{"formula": "Ru(chd)(CO)2 adsorbed on Ru(0001)", "case": "chd: 1,3-cyclohexadiene", "xc": "rev-vdW-DF2", "shortest adsorbate-surface Ru-Ru bond length [Å]": 2.57, "minimum adsorbate–surface C–Ru distance [Å]": 2.09, "minimum adsorbate–surface O–Ru distance [Å]": 2.17, "length of the longest Ru-C bond within the adsorbed species [Å]": 2.31, "maximum C-C bond length within the adsorbate [Å]": 1.54, "length of the longest C-O bond within the adsorbed species [Å]": 1.26}